DFT-r2SCAN run on Al2Ga2InSb5 in Cm, monoclinic (remark: doubtful: it includes the strain energy of another functional's geometry) finished: energy relative to the composition-weighted average of In3Al2Sb5 and Ga3Al2Sb5 in their Imm2 forms = 4.964 meV atom⁻¹